Task: estimate the r²SCAN result for orthorhombic BaCaCdSb₂ (Cmc2₁).
Answer: electronic permittivity 10.56

Task: estimate the r²SCAN result for orthorhombic Cu₃VTe₂S₂ (Cmm2).
Answer: electronic permittivity 8.73, lowest optical vibration at Γ 71 cm⁻¹ and highest vibration at Γ, with the longitudinal shift 440 cm⁻¹